Simulation summary

An In atom (neighbours O at 2.10, 2.11, 2.12 and 2.27 Å; nearest metal In at 2.92 Å; 1.49 Å from the defect) at an O vacancy (charge +1; the missing O was bonded to 3 In and 1 Ga; nearest metals In at 1.5 Å, In at 2.1 Å, In at 2.4 Å, Ga at 2.8 Å and In at 3.6 Å) in a-InGaZnO4 (cooling rate 270 K/ps) was studied in LAK on r²SCAN geometries (remark: a learned potential made the glass; this form is never the stable one in HSE06), where its net s spin on the atom (in its PAW sphere) equals 0.035 electrons, its net p spin on the atom (in its PAW sphere) equals 0.018 electrons and its net d spin on the atom (in its PAW sphere) equals 0.006 electrons.